Within DFT (PBE), the AlB₂N₃(100) surface [I-4m2, #119] (d_slab = 8.2 Å) is found to have a surface formation energy of 1.94 J/m².
the Cu₃Ni₂(100) surface [C2/m, #12] (d_slab = 3.6 Å) was studied in DFT (LDA) (remark: doubtful: it includes the strain energy of another functional's geometry), where its surface formation energy equals 2.40 J/m².
Within rSCAN, the fluorite-type Al₂Pt(110) surface [Fm-3m, #225] (d_slab = 16.8 Å) (remark: doubtful: it includes the strain energy of another functional's geometry) is found to have a surface formation energy of 1.43 J/m².
the Ag₂CdLi(110) surface [P4/mmm, #123] (d_slab = 4.5 Å) was studied in PET-MAD-S 1.6 (machine-learned potential), where its surface formation energy equals 0.70 J/m².
Within DFT (PBEsol), the (0001) surface of In2S3 [R-3c] (8.9 Å film) (remark: doubtful: it includes the strain energy of another functional's geometry) is found to have a surface formation energy of 0.11 J/m².
the NbSn₂(010) surface [Fddd, #70] (d_slab = 4.9 Å) was studied in DFT (PBEsol), where its surface formation energy equals 1.20 J/m².
The (11-20) surface of alpha-GeTe [R3m] (16.9 Å film) was studied in SCAN (remark: doubtful: it includes the strain energy of another functional's geometry), where its surface formation energy equals 0.36 J/m².
The (100) surface of Ti5NbN6 [C2/m] (12.7 Å film) was studied in MACE-MPA-0 (machine-learned potential), where its surface formation energy equals 1.25 J/m².
The (100) surface of HfGeO4 [Cmmm] (6.5 Å film) was studied in DFT (LDA), where its surface formation energy equals 1.01 J/m².
Within DFT (LDA), the (11-20) surface of Cd3S2Se [P3m1] (4.3 Å film) (remark: doubtful: it includes the strain energy of another functional's geometry) is found to have a surface formation energy of 0.40 J/m².
Within DFT (PBE), the M'-O₄TaY(010) surface [P2/c, #13] (d_slab = 16.6 Å) is found to have a surface formation energy of 0.59 J/m².
the norsethite BaC₂MgO₆(11-20) surface [R-3m, #166] (d_slab = 10.1 Å) was studied in MACE-MPA-0 (machine-learned potential), where its surface formation energy equals 0.81 J/m².